{"compound": "bare Cu(111) versus amorphous HfO2 with 6.7 OH per nm²", "system": "initial uptake of methoxo(methyl)bis(methylcyclopentadienyl)hafnium after the inhibitor butanethiol (100 Pa; a layer with a one-molecule gap in each cell wherever it stays), precursor at 10 Pa", "method": "transition-state theory on r2SCAN+rVV10 (no better than guessing on published processes)", "remark": "this method missed its lab check on sticking probabilities; first steps on ideal surfaces, not a film's selectivity; one patch of a glass that a learned potential made; this approach missed its lab check on selectivity; uptake on Cu(111) is rough; uptake on HfO2 may be too low", "log10 of the relative uptake rate on Cu(111) versus HfO2 at 150 °C": -33.1, "log10 of the relative uptake rate on Cu(111) versus HfO2 at 250 °C": -27.9}